PET-OMat-S (machine-learned potential) predicts that PS2Sc4Si (Cccm) has an average volume per atom of 19 Å³ per atom. DFT-PBEsol predicts that MgPbSSe (R3m) has an E_form of -0.9 eV atom⁻¹.